1. diffusion of the interstitial B along the (112)[1-10] symmetric tilt grain boundary in C11b WSi2: RPBE (remark: not checked against measurements) defect formation energy at the boundary minus that of the same defect in bulk WSi₂ -1.88 eV